* (112̄0)-oriented Ga₂NP surface (P3m1, trigonal), 5.3 Å film: vdW-DF2 EA 4.74 eV
* BiSbSeTe₂ (R3m, rhombohedral), atomically thin sheet, 2 layers: HSE06 hybrid DFT (remark: doubtful) EA 5.10 eV
* ordered Ga₀.₅Al₀.₅P, (112̄0)-oriented slab, about 8 Å thick ({110} on the underlying cubic axes), with Sb for the outermost P: vdW-DF EA 3.88 eV
* (112̄0)-oriented GaInPSb surface (R3m, rhombohedral), 6.4 Å film: r2SCAN+SOC EA 4.67 eV
* (010)-oriented ordered Sn₀.₅Ge₀.₅S surface (Cm, monoclinic), 5.9 Å film: HSE06@PBE EA 3.74 eV
* (110)-oriented GaLiNa₂As₂ surface (Cmce, orthorhombic), 13.9 Å film: DFT (PBE) EA 3.40 eV
* (001)-oriented MgNaF₃ surface (Pnma, orthorhombic), 8.0 Å film: HSE06@PBE EA 1.80 eV
* (112̄0)-oriented ordered ZnS₀.₅Se₀.₅ surface (R3m, rhombohedral), 7.8 Å film: DFT (PBEsol) EA 3.70 eV
* (0001)-oriented ilmenite SnCdO₃ surface (R3̄, rhombohedral), 5.0 Å film: DFT (PBE) EA 4.04 eV
* CdTeMoO6 (P-421m), sheet, 2 layers: SCAN EA 4.94 eV
* MgCdSSe (P3m1), (11-20) surface, 4.2 Å film: r2SCAN meta-GGA EA 3.34 eV
* TaVO5 (P21/m), (010) surface, 3.7 Å film: PBE+U EA 4.53 eV